First-principles data

As2O3 (space group Fdd2) by r2SCAN+D4 -> density 3.92 g/cm³, energy above competing phases 51 meV/atom; vs experiment: As2O3 (arsenolite, Fd-3m): density 3.86 g/cm³ (298 K)
BaFe2Sb2 (barium iron antimonide) (space group I4/mmm) by r2SCAN+rVV10 -> density 6.43 g/cm³, cohesive energy 3.93 eV/atom, states at Fermi level 0.088 per eV per atom
HfNF (space group P63/mmc) by DFT (r2SCAN) -> density 8.59 g/cm³, cohesive energy 6.81 eV/atom
CaBiS2Cl (space group Pnma) by r2SCAN+rVV10 -> density 4.52 g/cm³, cohesive energy 4.00 eV/atom
Mn3Pd7O20 (space group P2/m) by r2SCAN+U -> density 6.11 g/cm³, energy above competing phases 39 meV/atom
Pb2TiO4 (lead titanium oxide) (space group Imm2) by vdW-DF-cx -> density 8.71 g/cm³, energy above competing phases 49 meV/atom
LiCo2CrO4 (space group P2/m) by r2SCAN+U -> density 5.50 g/cm³, energy above competing phases 56 meV/atom
Na3BiCdO5 (sodium bismuth cadmium oxide) (space group P-1) by DFT (r2SCAN) -> density 6.13 g/cm³, energy above competing phases 26 meV/atom, cohesive energy 3.55 eV/atom
Sc2Cr3O12 (scandium chromium oxide) (space group R32) by r2SCAN+U -> density 2.49 g/cm³, energy above competing phases -48 meV/atom
Mn5GeTe3 (space group P4/nmm) by r2SCAN+rVV10 -> density 5.43 g/cm³, energy above competing phases 29 meV/atom, cohesive energy 3.63 eV/atom
Cs2LiMnO4 (cesium lithium manganese oxide) (space group Pmn2_1) by r2SCAN+U -> density 4.50 g/cm³, energy above competing phases 42 meV/atom
WRePt2 intermetallic (space group Cmcm) by DFT (r2SCAN) -> density 21.03 g/cm³, energy above competing phases 101 meV/atom, cohesive energy 6.92 eV/atom, states at Fermi level 0.59 per eV per atom
ScTi4N5 (scandium titanium nitride) (space group I4/m) by DFT (r2SCAN) -> density 5.19 g/cm³, energy above competing phases 16 meV/atom, cohesive energy 6.65 eV/atom, states at Fermi level 0.40 per eV per atom
PdBe5 intermetallic (space group F-43m) by DFT (r2SCAN) -> density 4.72 g/cm³, energy above competing phases -54 meV/atom, cohesive energy 4.17 eV/atom, states at Fermi level 0.15 per eV per atom; vs experiment: PdBe5 (phase not stated): density 4.67 g/cm³ (X-ray density)
KBaSb (space group F-43m) by DFT (r2SCAN) -> density 3.53 g/cm³, cohesive energy 2.79 eV/atom
NaIrS2 (sodium iridium sulfide) (space group P-3m1) by r2SCAN+rVV10 -> density 6.57 g/cm³, energy above competing phases -60 meV/atom, cohesive energy 4.56 eV/atom
In2WO4 (indium tungsten oxide) (space group Fd-3m) by DFT-PBE -> density 5.85 g/cm³, energy above competing phases 82 meV/atom, cohesive energy 5.18 eV/atom
tau-boride Nb2Ni21B6 by DFT (r2SCAN) -> density 8.68 g/cm³, energy above competing phases -2 meV/atom, cohesive energy 5.40 eV/atom, states at Fermi level 0.63 per eV per atom
GdU4N5 (gadolinium uranium nitride) (space group P2_1/m) by DFT (r2SCAN) -> density 13.17 g/cm³, energy above competing phases 13 meV/atom, cohesive energy 6.54 eV/atom, states at Fermi level 0.58 per eV per atom
B2H6 (space group Cmce) by r2SCAN+D4 -> density 0.60 g/cm³, energy above competing phases 12 meV/atom; vs experiment: B2H6 (phase not stated): density 0.577 g/cm³ (90 K)
Lu4O5S (space group P2/m) by DFT (r2SCAN) -> density 9.14 g/cm³, cohesive energy 7.02 eV/atom
AlCrO2(OH)2 (space group Pc) by DFT-PBE -> density 3.56 g/cm³, energy above competing phases 11 meV/atom, cohesive energy 5.02 eV/atom
KBaLu(BO3)2 (space group R3m) by DFT (r2SCAN) -> density 5.29 g/cm³, cohesive energy 6.38 eV/atom
CaAl2SiO6 (space group C2) by DFT-PBE -> density 3.33 g/cm³, energy above competing phases 16 meV/atom, cohesive energy 6.20 eV/atom; vs experiment: CaAl2SiO6 (diopside type, C2/c): density 3.435 g/cm³ (298 K, X-ray)